Simulation summary

With B3LYP-D4/C-PCM with 12 explicit outer waters, we obtain for aqueous [Pd(SO4)2(H2O)2]²⁻ (square planar, singlet, ligand bound by 2 sulfuryl O; ligand, in any protonation state: sulfate) a ⟨d(Pd–O_sulfuryl)⟩ of 2.026 Å, a d_avg(Pd–OH₂) of 2.052 Å, a no. of H-bonds donated to outer H₂O of 2 and a number of solute–outer water hydrogen bonds with the solute as acceptor of 9.

With DD-r2SCAN, we obtain for a Si_Y center in C-type yttrium(III) oxide (Y site with 6 O ligands, mean bond length 2.28 Å, net spin moment 0 μB when the charge is +1 and 1 μB when it is 0) (remark: one charge is never the lowest (negative U); the host also self-traps holes; such values missed their lab check) a luminescence band width at 0 K for capture of a hole by the defect with charge 0 of 0.54 eV.